CH2CHC_ad on the mixed Co–Si termination of CoSi(100) already covered by Si adatoms at an areal density of 15.4 nm⁻², simulation cell of 1.17 nm² in the surface plane | rev-vdW-DF2 | d_min(C–Si), adsorbate C to surface Si: 1.89 Å | max. C-C bond length (adsorbate): 1.48 Å | longest C-H bond length in the adsorbate: 1.10 Å
CH adsorbed on Ni/Si-terminated NiSi(111) | rev-vdW-DF2 | d_min(C–Si), adsorbate C to surface Si: 1.97 Å | d_min(C–Ni), adsorbate C to surface Ni: 2.30 Å | d(C–H) in the adsorbate: 1.10 Å